First-principles data

CdZnS₂ [Pna2₁], point defect Al_Zn; r2SCAN with HSE06 band edges; (+1/0) charge transition level above the VBM 2.65 eV; (+1/0) charge transition level below the CBM 0.03 eV